CH2-bridged OSG (SiCOH) with CH2 at 25% of the bridging sites (modeled as Si32C16O48H32), reaction Si-C + H2O → Si-OH + H-C of one molecule with one Si-C bond, attack at the Si of one SiO3C1 unit, 1.86 Å bond picked for low saddle-point energy, leaving C attached to 2 H and 2 Si at 110°, 110° and 112° to this bond by PBE0-D3(BJ) on r²SCAN+rVV10 geometries (remark: the same calculation in r2SCAN+rVV10 missed its lab check on reaction energies; the glass is a bond-switching model) => reaction energy (from the free gas and the empty glass, negative if favourable) -0.81 eV